## hydroxylated anatase TiO2(001), with 4.7 terminal OH per nm², reaction O-Ti(NMe2)3* + O3 → O-Ti(NMe2)2(NMeCH2-OOOH)* (oxidant's insertion; following O-H* + Ti(NMe2)4 → O-Ti(NMe2)3* + HNMe2; the grafted Ti is bonded to one O of the surface), 1.28 nm² cell
r²SCAN+rVV10 results
remark: an electron probably moves on adsorption; the starting surface has a lower form; the surface has already gained unpaired spins
zero-point vibrational energy (ZPVE) correction to the barrier height, measured from the adsorbed state: -0.14 eV
ΔZPE_ads before reaction: 0.07 eV